{"compound": "PbSe", "system": "sheet, -1% uniaxial strain in its plane, at right angles to a shortest lattice vector", "method": "r²SCAN", "remark": "without LO-TO splitting", "highest-frequency Γ mode without LO–TO splitting [cm^-1]": 177}
{"compound": "ordered Hf0.75Ti0.25Se2", "system": "2D sheet", "method": "PBE", "unit-cell parameter a [Å]": 7.471, "average nearest-neighbour interatomic distance [Å]": 2.638, "distance between the outermost atomic planes [Å]": 3.196, "shortest center-to-vertex distance in the Hf coordination polyhedron [Å]": 2.684, "maximum first-shell bond length around hafnium [Å]": 2.684}
{"compound": "Cs2LiMnC6N6", "space_group": "Fm-3m", "method": "LDA", "max. atomic spin moment ms [μ_B]": 1.751}
{"compound": "AuBiTe2", "space_group": "R3m", "method": "PBEsol", "density of states N(E) averaged over approximately EF ± 0.2 eV [states/eV per atom]": 0.573, "average Fermi velocity [10⁵ m/s]": 6.659}
{"compound": "ordered Hf0.4Ti0.6C", "space_group": "R-3m", "system": "-0.5% (0001) biaxial strain", "method": "PET-MAD-S 1.6 (machine-learned potential)", "volume per atom [A^3/atom]": 11.1}
{"compound": "RuNi3Si8", "space_group": "Cmmm", "method": "LAK", "density of states N(E) averaged over approximately EF ± 0.4 eV [states/eV per atom]": 0.199}
{"compound": "rocksalt vanadium(IV) carbide", "space_group": "Fm-3m", "system": "under 20 GPa", "method": "optB88-vdW", "remark": "without LO-TO splitting", "highest-frequency Γ mode without LO–TO splitting [cm^-1]": 595}
{"compound": "sodium monophosphide (NaP)", "space_group": "P4/mmm", "method": "PW91", "density of states N(E) averaged over approximately EF ± 0.2 eV [states/eV per atom]": 0.266}